Calculated properties

We ran PBEsol (partly with r²SCAN force constants) + T-matrix and Boltzmann transport on the point defect Ru(In) in indium phosphide (q = +1, no scattering by free electrons or holes) (remark: the same calculation in r2SCAN missed its lab check on dopants that give free carriers; the defect's scattering is probably a little low; from a small supercell, whose images affect the defect strongly) and found that its threshold defect concentration (lowering the lattice thermal conductivity at 300 K by 10%) is 7.5e+18 cm⁻³ and its threshold defect concentration (lowering the lattice thermal conductivity at 300 K by 50%) is 1.3e+20 cm⁻³. We ran RPBE//rev-vdW-DF2 on an adsorbate layer of C6H6 on Si-terminated C54-type TiSi2(111) (A = 1.36 nm²) (remark: not checked against measurements; the surface itself rearranges; a forced packing, past saturation) and found that its mean adsorption energy per adsorbate (negative if bound) (4.4 per nm²) is 2.50 eV. When a free-standing (110) slab of monoclinic (P21/c) ZrO2 with 8 cation layers (H2O adsorbed on both faces, 1 per 39 Å² on each) is calculated with PBEsol on r²SCAN+rVV10 geometries (remark: the same calculation in r2SCAN+rVV10 missed its lab check), the surface energy (mean of both faces, relative to the crystal and free H2O at 0 K) is 0.66 J/m² and the energy change from the bare film (per H2O taken up, negative if favorable) is -1.726 eV. We ran DD-PBE0 on an O vacancy in amorphous In-Zn oxide (In:Zn = 5:1) (remark: a learned potential made the glass; not checked against measurements; some of its traps are shallow in r2SCAN, and may ionise in a larger cell) and found that its standard deviation over samples of the transition level (+2/0, between each charge's most stable site) is 0.14 eV. We ran RPBE on a Ga dangling bond (backed by three N) near the interface of Si3N4 on GaN(1-100) (0.7 Å into the GaN from interface 1, total charge 0, reaction: Ga• + H2 → Ga-H + H) (remark: one path at one site in one model; a doubtful saddle; no saddle lies above both ends; not checked against measurements) and found that its energy of the transition state relative to the neutral dangling bond alone and H2 in the gas is 2.27 eV. When an O atom (bonded to 1 In and 3 Zn; 2.60 Å from the defect) at interstitial H (charge +1; as a hydroxyl; nearest metals Zn at 2.3 Å, Ga at 2.4 Å, Zn at 2.8 Å, Zn at 2.9 Å and Zn at 3.1 Å) in amorphous InGaZnO4 with a low mass density of 5.53 g cm⁻³ is calculated with LAK on r²SCAN geometries (remark: such values missed their lab check; a learned potential made the glass), the quadrupole coupling C_Q of ¹⁷O is -3.25 MHz. We ran ωB97M-V//PBE0-D3(BJ) on the gas-phase reaction ZnMe(vinyl) → ZnHMe + C2H2 (remark: not checked against measurements) and found that its reaction enthalpy at 298 K is 159.3 kJ/mol, its Gibbs energy of reaction at 298 K and 1 bar is 124 kJ/mol, its Gibbs energy of reaction at 500 K and 1 bar is 98 kJ/mol and its Gibbs energy of reaction at 700 K and 1 bar is 71 kJ/mol. We ran rev-vdW-DF2 on CoCp(CO)2 adsorbed on Si-terminated CoSi2(111) (remark: this method missed its lab check on binding energies) and found that its harmonic free energy of adsorption at 10 Pa (200 °C) is 0.12 eV, its harmonic free energy of adsorption at 10 Pa (300 °C) is 0.41 eV and its harmonic free energy of adsorption at 10 Pa (400 °C) is 0.69 eV. When a free-standing (111) film of 5 cation layers cut from monoclinic (P21/c) Hf0.5Zr0.5O2 (Hf and Zr in alternate planes, with 3 H2O taken up on each face per 49 Å² cell) is calculated with r²SCAN+rVV10 (remark: not checked against measurements; sensitive to the arrangement of H), the spacing between cation layers 1 and 2 (counted from the face with the higher vacuum level) is 2.833 Å, the spacing between cation layers 2 and 3 (counted from the face with the higher vacuum level) is 2.829 Å, the spacing between cation layers 3 and 4 (counted from the face with the higher vacuum level) is 2.828 Å and the spacing between cation layers 4 and 5 (counted from the face with the higher vacuum level) is 2.836 Å. When the reaction Hthd → thd* + H* (by O-H scission; Hthd = 2,2,6,6-tetramethyl-3,5-heptanedione (enol)) on bare molybdenum(110) (supercell area of 1.54 nm²) is calculated with RPBE//r²SCAN+rVV10 (remark: not checked against measurements), the reaction energy (from the separated reactants to the adsorbed products) is -1.18 eV. We ran r2SCAN on the H(i)–Ga(Al) center in alpha-alumina (R-3c, No. 167) (charge +1, C1 symmetry, local vibrational mode: the highest of 3, mainly a stretch of O-H) (remark: rough, as the stretch pulls hard on its neighbours) and found that its isotope shift of the harmonic wavenumber (D in place of the defect's H) is -868.5 cm-1, its harmonic H/D wavenumber ratio (D in place of the defect's H) is 1.374 and its isotope shift of the harmonic wavenumber (¹⁸O in place of ¹⁶O at an O 0.99 Å from the defect's H) is -10.1 cm-1. When an In atom (bonded to 5 O at 2.10 to 2.28 Å) in amorphous mixed oxide of indium, gallium and zinc in the atomic proportions 3:1:2 (pristine structure from quench run 5) is calculated with r²SCAN with semicore states (remark: such values missed their lab check, which had only other elements; a learned potential made the glass), the quadrupole coupling C_Q of ¹¹⁵In is -146 MHz. When the gas-phase reaction GeMe2(NH2)2 → GeMe2(NH2) + NH2 is calculated with a collision-limit estimate on ωB97M-V//PBE0-D3(BJ) (remark: not checked against measurements), the log10 of an upper bound on the high-pressure rate constant in s⁻¹ (200 °C) is -21.4, the log10 of an upper bound on the high-pressure rate constant in s⁻¹ (300 °C) is -14.4 and the log10 of an upper bound on the high-pressure rate constant in s⁻¹ (400 °C) is -9.5. We ran r²SCAN+rVV10 on the reaction BuSH → SBu* + H* (by S-H scission, opening one of the surface's Si-O bonds; BuSH = butanethiol) on fluorine-functionalized amorphous SiO2 at a coverage of 4.1 F/nm² (supercell area of 1.45 nm²) (remark: one patch of a glass that a learned potential made; the slab has a lower form) and found that its length of the new H-O bond in the product is 0.96 Å and its length of the new S-Si bond in the product is 2.09 Å. We ran rev-vdW-DF2 on cleavage of hydrogen from surface-bound SiH2I2, with SiHI2 and H both staying adsorbed, on tetragonal MoSi2(112) terminated by silicon (remark: this method missed its lab check) and found that its activation barrier from the adsorbed reactant is 0.23 eV and its energy of the transition state relative to the gas-phase reactant is -0.41 eV. When the Ruddlesden–Popper (RP) compound Sr5Ti4O13 ((001) film at +1% biaxial strain, space group Cmc21, the ideal Ruddlesden-Popper cell's axes a ≤ b) is calculated with PBEsol (remark: the same calculation in PBEsol on the r2SCAN+rVV10 structure missed its lab check; its symmetry isn't settled), the optical permittivity along a is 5.69, the optical permittivity along b is 5.69 and the optical permittivity along c is 5.63.